* Bi2O2Te (space group I4/mmm), Y substituting for Bi, 1 in 10: r²SCAN substitutional energy -5.73 eV